Calculated properties

formula	case	method	remark	O-N bond length [Å]	maximum harmonic wavenumber ν̃_max of the defect atoms, host held fixed [1/cm]	Bader charge on that O atom [e]	Bader charge on that N atom [e]
nitrogen substituting for oxygen in amorphous indium gallium zinc oxide (In:Ga:Zn = 1:2:1)	charge +1, as N bonded to an O, with O bonded to Ga at 2.00 Å, Ga at 2.02 Å, and N bonded to Ga at 1.93 Å, Ga at 1.94 Å, In at 2.19 Å	r²SCAN	a learned potential made the glass	1.506	801	-0.90	-0.90